formula; case; theory; remark; result
α-cristobalite SiO2(101) with 4.9 single silanols per nm²; "band of the O-H stretch of weakly hydrogen-bonded OH bonded to Si (the lower in wavenumber of 2 such; one mode per cell) at the reacting site before the step O-HfI3* + H2O → O-HfI2(OH)* + HI (earlier: HfI4 binds at O-H and loses I as HI), 1.6 nm² cell"; rev-vdW-DF2; such values missed their lab check in r2SCAN+rVV10; harmonic wavenumber 3568 cm-1
Ru(0001) with 0.25 ML of O in hcp hollows, (2×2); "band of the rock of CH3 bonded to Al (mixed with the rock of CH3 bonded to Al and Ru; Al-C stretch of CH3 bonded to Al; the higher in wavenumber of 2 such; one mode per cell) at the reacting site after the step AlMe3 → AlMe2* + Me*, in-plane cell area of 1.0 nm²"; DFT (PBEsol); "such values missed their lab check in r2SCAN+rVV10; the product may have lower forms"; harmonic wavenumber 672 cm-1
bare Mo(110); "band of the antisymmetric C-H stretch of CH3 bonded to C (mixed with the C-H stretch of CH bonded to two C and two Mo; one mode per cell) at the reacting site after the step Pt(MeCp)Me3 → Pt(MeCp)Me2* + Me*, 1.1 nm² cell"; r²SCAN+rVV10; "such values missed their lab check in r2SCAN+rVV10; other bonds also changed, which the equation doesn't show; the product may have lower forms"; "harmonic wavenumber 3083 cm-1; anharmonic wavenumber (Morse estimate) 2949 cm-1; harmonic wavenumber with D in place of H 2283 cm-1"
Si(100)-(2×1)-H phase with all dimers doubly occupied as H–Si–Si–H; "band of the rock of CH3 bonded to C (mixed with the motion of the slab's own bonds; skeletal bend at Mo bonded to three N and Si; the 5th highest in wavenumber of 5 such; one mode per cell) at the reacting site after the step Si-H* + Mo(NtBu)2(NMe2)2 → Si-Mo(NtBu)2(NMe2)* + HNMe2, in-plane cell area of 1.2 nm²"; r²SCAN+rVV10; "the product may have lower forms; less sure, as it couples to atoms that were held"; "harmonic wavenumber 366 cm-1; harmonic wavenumber with D in place of H 311 cm-1"